Computed values

Crystal  Functional  W-H bond length to the leaving ligand in the reactant [Å]  Overall Wiberg-Mayer bond order between the leaving ligand and the rest of the complex  Relaxed force constant of the bond that breaks [N/m]  q_Bader(LG), reactant (LG = leaving group) [e]  Electronic bond dissociation energy without fragment relaxation [kJ mol⁻¹]
gas-phase reaction WHCl5 → WCl5 + H  PBE0-D3(BJ)  1.655  0.76  264  -0.15  220